Simulation summary

We ran DFT-PBEsol on cubic perovskite CsCaF₃ (Pm3̄m) and found that its average volume per atom is 18 Å³/atom.
We ran PET-MAD-S 1.6 (machine-learned potential) on LaOH (Fddd) (at a pressure of 9 GPa) and found that its average volume per atom is 16 Å³/atom.
We ran PET-OMat-S (machine-learned potential) on ordered Mg₀.₅Zn₀.₅O (I4̄2d) and found that its Hill-averaged shear modulus GH is 45.08 GPa, its isotropic Young's modulus in the Voigt–Reuss–Hill (VRH) scheme is 120.2 GPa, its second-order elastic constant C11 is 150.2 GPa, its second-order elastic constant C12 is 104.0 GPa, its second-order elastic constant C13 is 104.9 GPa and its second-order elastic constant C33 is 155.7 GPa.
We ran DFT-PBEsol on PtPd₂Cd (C2/m) (+1.5% (100) biaxial strain) and found that its longest Pt–X distance (X = first-shell neighbor) is 2.876 Å and its strain perpendicular to the (100) plane is -1.264 %.
We ran DFT-r2SCAN on cristobalite-type BPO₄ (uniaxial strain ε = +0.5% along [100]) and found that its energy relative to the unstrained structure is -0.035 meV per atom and its σ (uniaxial, tension positive) is 0.618 GPa.
We ran DFT-PBEsol on Hg₃Zn₃STe₅ (P3m1) and found that its calculated energy band gap is 0.0 eV.
We ran DFT-PBE on a two-dimensional (2D) nanosheet of BiSb₃Se₆ and found that its average distance from each atom to its closest neighbor is 2.816 Å, its geometric thickness (center to center of the outermost atoms) is 6.970 Å, its cell length a is 4.085 Å, its unit cell dimension b is 7.108 Å and its first-shell ⟨d⟩ at the Se site is 2.937 Å.
We ran EAM (force field) on MoFeAl₆ (C2/m) (-1.2% (100) biaxial strain) (remark: doubtful: it relaxed to a cell whose proportions differ from the given one's by over 8%) and found that its average volume per atom is 16 Å³/atom.
We ran MACE-MPA-0 (machine-learned potential) on ZrNb₂H₄ (I4₁/a) and found that its average volume per atom is 10 Å³/atom.
When PbAlS₂F (P4/mmm) is calculated with PET-MAD-S 1.6 (machine-learned potential) (remark: without LO-TO splitting), the highest-frequency Γ mode without LO–TO splitting is 435 1/cm.
We ran DFT-r2SCAN on NaCl-type CrTe and found that its θD^el is 268.4 K.
We ran DFT-PBEsol on GeSiCSn (Pmm2) and found that its cell length a is 3.238 Å, its unit cell dimension b is 3.970 Å, its c lattice constant is 5.552 Å, its density is 5.385 g/cm^3 and its average distance from each atom to its closest neighbor is 2.114 Å.
When IrCu₂ (P3̄m1) is calculated with DFT-r2SCAN, the ΔHf is 0.1 eV/atom.
When MoP (P6̄m2) is calculated with DFT-PBE, the frequency of the lowest Γ-point optical mode (negative values denote imaginary frequencies) is 392.0 1/cm.
We ran PET-OMat-S (machine-learned potential) on YTaP₂Cl₂ (R3̄m) and found that its bulk modulus B0 is 62 GPa.
We ran DFT (LDA) on SnGeSe2 (Pmc21) (+1% biaxial strain in the (001) plane) and found that its average volume per atom is 24 Å³/atom.